Computed values

According to GGA-PBE, trigonal TiCuAl3 in P3m1 has a density of states within about 0.2 eV of the Fermi energy of 0.592 states/eV per atom.
According to GGA-PBE, the (110) surface of FeSb2 in Pnnm (8.6 Å film) (remark: doubtful) has a density of states within about 0.2 eV of the Fermi energy of 1.173 states/eV per atom.
At the GGA-PBEsol level, the (010) facet of monoclinic Ta3CN2 in Cm (t_film = 7.4 Å) shows a density of states within about 0.2 eV of the Fermi energy of 0.542 states/eV per atom.
According to GGA-PBE, rhombohedral HfNbC2 in R-3m has a density of states within about 0.2 eV of the Fermi energy of 0.323 states/eV per atom and a mean Fermi speed of 6.288 10⁵ m/s.
At the GGA-PBEsol level, the (110) surface of WNi4 in I4/m (4.0 Å film) shows a density of states within about 0.2 eV of the Fermi energy of 1.224 states/eV per atom.
According to PBE+D3(BJ), VSnSe4 in C2/m has a density of states within about 0.2 eV of the Fermi energy of 0.588 states/eV per atom, an electron spin polarization in an energy window around E_F of 40.75 % and a largest local spin magnetic moment μ_spin of 0.940 μB.
According to GGA-PBEsol, the (001) surface of PtSn4 in Ccce (9.6 Å film) has a density of states within about 0.2 eV of the Fermi energy of 0.546 states/eV per atom.
At the GGA-PBEsol level, the (10-10) facet of hexagonal CoAg in P6_3/mmc (t_film = 9.2 Å) shows a density of states within about 0.2 eV of the Fermi energy of 1.047 states/eV per atom, an electron spin polarization in an energy window around E_F of -67.01 % and a largest local spin magnetic moment μ_spin of 1.700 μB.
At the GGA-PBE level, the (100) facet of orthorhombic Ni2GeNb in Pmmn (t_film = 8.0 Å) shows a density of states within about 0.2 eV of the Fermi energy of 1.031 states/eV per atom.
According to WC, the (100) facet of orthorhombic TiNiSi2 in Pmn2_1 (t_film = 7.6 Å) has a density of states within about 0.2 eV of the Fermi energy of 0.474 states/eV per atom.
At the r²SCAN level, the (001) facet of rock-salt scandium monosulfide (t_film = 10.3 Å) shows a density of states within about 0.2 eV of the Fermi energy of 0.615 states/eV per atom.
At the GGA-PBEsol level, rhombohedral strontium disilicide in R-3m shows a density of states within about 0.2 eV of the Fermi energy of 0.225 states/eV per atom and a mean Fermi speed of 4.435 10⁵ m/s.
According to DFT-LDA, SnCuS2 in P4mm (remark: doubtful: the k-mesh, or the interpolation on it, may be too coarse) has a density of states within about 0.2 eV of the Fermi energy of 0.387 states/eV per atom.
According to GGA-PBEsol, InBP2 in R3m has a density of states within about 0.2 eV of the Fermi energy of 0.099 states/eV per atom, a G_VRH of 43.02 GPa, an isotropic Young's modulus in the Voigt–Reuss–Hill (VRH) scheme of 110.7 GPa, a C11 of 120.3 GPa, a C12 of 48.36 GPa and a C13 of 60.24 GPa.
According to GGA-PBE, a (110) slab of nickel (~9 Å thick, outermost Ni replaced by Pt) has a density of states within about 0.2 eV of the Fermi energy of 1.735 states/eV per atom, an electron spin polarization in an energy window around E_F of -60.35 % and a largest local spin magnetic moment μ_spin of 0.721 μB.
At the GGA-PBE level, the (10-10) facet of hexagonal tantalum mononitride in P-62m (t_film = 15.1 Å) shows a density of states within about 0.2 eV of the Fermi energy of 0.367 states/eV per atom.
At the GGA-PBE level, the (110) surface of B2 RuAl in Pm-3m (6.4 Å film) shows a density of states within about 0.2 eV of the Fermi energy of 0.982 states/eV per atom.
According to PBE+D2, the (100) surface of MnP-type NiSi in Pnma (7.7 Å film) has a density of states within about 0.2 eV of the Fermi energy of 0.579 states/eV per atom.
According to DFT-LDA, a (010) film of NiSi2P3 (about 11 Å thick (on the ordered crystal's own axes), with Sb for the outermost P) has a density of states within about 0.2 eV of the Fermi energy of 0.432 states/eV per atom.
At the r²SCAN+SOC level, the (10-11) surface of Ta2C in R-3m (13.2 Å film) (remark: doubtful: the cells may differ in a second way, such as a distortion that only some of them made, so their differences needn't come from the stated change) shows a density of states within about 0.2 eV of the Fermi energy of 0.382 states/eV per atom.
According to PBE+D3(BJ), 2H-niobium disulphide has a density of states within about 0.2 eV of the Fermi energy of 0.867 states/eV per atom.
According to WC, the (10-10) facet of NiAs-type nickel(II) telluride in P6_3/mmc (t_film = 13.8 Å) has a density of states within about 0.2 eV of the Fermi energy of 0.668 states/eV per atom.
According to GGA-PBE, the (11-20) facet of rhombohedral nickel monoaluminide in R-3m (t_film = 6.8 Å) has a density of states within about 0.2 eV of the Fermi energy of 0.671 states/eV per atom.
According to GGA-PBEsol, the (100) facet of tetragonal IrPtO4 in P-42_1m (t_film = 4.6 Å) has a density of states within about 0.2 eV of the Fermi energy of 0.783 states/eV per atom.